* cubic ordered Ga0.25Al0.75P (space group P-43m), Rh substituting for Al, an ordered alloy: DD-RSH-CAM d_min(Rh–P), q = -1 2.36 Å, off-centre displacement of the Rh atom at charge -1 0.00 Å, d_min(Rh–P), q = -2 2.34 Å, off-centre displacement of the Rh atom at charge -2 0.18 Å